Simulation summary

## Mo (Im-3m), Mg-N pair (Mg on Mo's site and interstitial N), 108-site supercell
r2SCAN meta-GGA results
remark: not checked against measurements; the interaction reaches far, so further shells and periodic images may matter
binding energy (most stable structure identified, positive for attraction and negative for repulsion): 0.715 eV

## hexagonal Ru (elemental ruthenium) (P6₃/mmc, no. 194), substitutional-interstitial Mg-C pair (Mg on the Ru site), periodic simulation cell of 96 sites
RPBE on rescaled r2SCAN geometries results
remark: not checked against measurements; the interaction reaches far, so further shells and periodic images may matter
binding energy (most stable structure identified, positive for attraction and negative for repulsion): 0.289 eV

## cubic Cu (copper) (Fm3̄m, no. 225), substitutional Co-S pair (both on Cu sites), 108-site cell, d_pair = 3.59 Å, site-to-site distance 3.57 Å, 4 host neighbors in common
r2SCAN meta-GGA results
remark: this method missed its lab check on indium's pairs in Cu and Ag; a lower filling of the d orbitals may be missing
pair binding energy (positive when binding is favorable): -0.062 eV

## cubic NiAl (nickel monoaluminide) (Pm3̄m, no. 221), defect pair of copper and off-center oxygen, each replacing one nickel atom,, CsCl-type structure, 108-site supercell, pair separation 2.06 Å (ideal site separation 2.86 Å), 4 shared host neighbours, O coordinated by 4 Al
RPBE on rescaled r2SCAN geometries results
remark: not checked against measurements; may include binding to the vacancy beside O
pair binding energy (positive when binding is favorable): 0.039 eV

## one Ga atom on free-standing monolayer h-BN with a 21.8° tilt boundary of pentagons and heptagons, with N-N bonds
HSE06+rVV10 on r2SCAN+rVV10 geometries results
remark: the same calculation in r2SCAN+rVV10 missed its lab check
binding energy at the most stable site, relative to the free atom (positive = bound): 0.62 eV
transition-state energy relative to the isolated atom, for passage through the sheet: 2.13 eV
most favourable site energy, adatom on the perfect sheet taken as zero: -0.31 eV
energy at the through-sheet saddle point with respect to an adatom on the defect-free sheet: 2.43 eV

## single Na atom on free-standing graphene with a single C vacancy (biaxial tension, 4%)
r2SCAN+rVV10 results
remark: this method missed its lab check
binding energy at the most stable site, relative to the free atom (positive = bound): 2.34 eV
transition-state energy relative to the isolated atom, for passage through the sheet: 1.59 eV
energy change on moving one Na atom from the bulk to its most stable site: -1.21 eV
energy relative to bulk Na at the transition state for passing through: 2.73 eV
most favourable site energy, adatom on the perfect sheet taken as zero: -1.02 eV
energy at the through-sheet saddle point with respect to an adatom on the defect-free sheet: 2.91 eV

## tetragonal CuAl₂ (copper dialuminide) (I4/mcm, no. 140), substitutional-interstitial Ru-N pair (Ru on the Cu site), θ-phase, 96 lattice sites per supercell, pair distance 3.22 Å, sharing 2 host neighbours, N sitting next to 4 Al atoms
PBEsol on rescaled r2SCAN geometries results
remark: not checked against measurements
pair binding energy (positive when binding is favorable): -0.126 eV

## cubic RuAl (ruthenium monoaluminide) (Pm3̄m, no. 221), interstitial-interstitial C–N complex, CsCl type structure, 108-site supercell, 4.21 Å apart, sharing 1 host neighbour, C beside 2 Al and 4 Ru, N beside 2 Al and 4 Ru
r2SCAN meta-GGA results
remark: not checked against measurements
pair binding energy (positive when binding is favorable): 0.000 eV

## h-BN monolayer (free-standing) with a four-atom hole from one N and its three neighbours, 6 rim atoms swapped for O, plus one Cl atom
HSE06-D3(BJ) on r2SCAN+rVV10 geometries results
remark: barely checked against measurements; a site away from the opening is lower
binding energy at the most stable site (relative to the free atom, positive if bound): 0.23 eV
relative energy at the most stable site, ½ Cl₂ reference: 1.08 eV
energy of the most stable site referenced to the pristine-sheet adatom: 0.26 eV

## lone niobium atom on a free-standing one-layer h-BN membrane with a 21.8° pentagon/heptagon tilt grain boundary of the N-N bonded type
r2SCAN+rVV10 results
remark: this method missed its lab check
binding energy at the most stable site, relative to the free atom (positive = bound): 3.44 eV
energy change on moving one Nb atom from the bulk to its most stable site: 3.32 eV
most favourable site energy, adatom on the perfect sheet taken as zero: -2.51 eV

## one F atom on a suspended h-BN monolayer with a N-centred tetravacancy (the N and its three nearest neighbours removed)
RPBE-D3(0) on r2SCAN+rVV10 geometries results
remark: barely checked against measurements; a lower site may be missing
binding energy at the most stable site (relative to the free atom, positive if bound): 3.18 eV
relative energy at the most stable site, ½ F₂ reference: -2.20 eV
energy of the most stable site referenced to the pristine-sheet adatom: -1.39 eV

## one Zr atom on free-standing monolayer 1T-TiS2 with two S vacancies, one in each face and as close as they can be
RPBE on r2SCAN+rVV10 geometries results
remark: the same calculation in r2SCAN+rVV10 missed its lab check; the empty opening is metastable; at its deepest site the atom has taken the place of one Ti, which it pushed off; a lower state that displaces an atom of the sheet isn't counted
binding energy at the most stable site, relative to the free atom (positive = bound): 6.58 eV
most favourable site energy, adatom on the perfect sheet taken as zero: -0.41 eV

## one N atom on free-standing monolayer h-BN with a four-atom hole (one N and its three neighbours)
RPBE-D3(0) on r2SCAN+rVV10 geometries results
remark: barely checked against measurements
binding energy at the most stable site (relative to the free atom, positive if bound): 6.91 eV
relative energy at the most stable site, ½ N₂ reference: -1.88 eV
energy of the most stable site referenced to the pristine-sheet adatom: -6.49 eV

## cubic W (wolfram) (Im3̄m, no. 229), pair of oxygen interstitials, 108-site supercell, O–O distance 2.19 Å, 2 shared host neighbors, each O coordinated by 4 W
r2SCAN meta-GGA results
remark: not checked against measurements; the interaction reaches far, so further shells and periodic images may matter
pair binding energy (positive when binding is favorable): 1.190 eV

## single Sc atom on unsupported 1H-phase WSe₂ monolayer with a pore left by removing one W and its full shell of six Se
RPBE on r2SCAN+rVV10 geometries results
remark: the same calculation in r2SCAN+rVV10 missed its lab check; the empty opening is metastable
binding energy at the most stable site, relative to the free atom (positive = bound): 6.50 eV
transition-state energy relative to the isolated atom, for passage through the sheet: -5.99 eV
most favourable site energy, adatom on the perfect sheet taken as zero: -5.59 eV
energy at the through-sheet saddle point with respect to an adatom on the defect-free sheet: -5.09 eV

## one Sc atom on free-standing monolayer h-BN with a four-atom hole (one N and its three neighbours) whose 6 rim atoms are replaced by O
HSE06+rVV10 on r2SCAN+rVV10 geometries results
remark: the same calculation in r2SCAN+rVV10 missed its lab check
binding energy at the most stable site, relative to the free atom (positive = bound): 1.14 eV
transition-state energy relative to the isolated atom, for passage through the sheet: -1.01 eV
most favourable site energy, adatom on the perfect sheet taken as zero: -0.86 eV
energy at the through-sheet saddle point with respect to an adatom on the defect-free sheet: -0.73 eV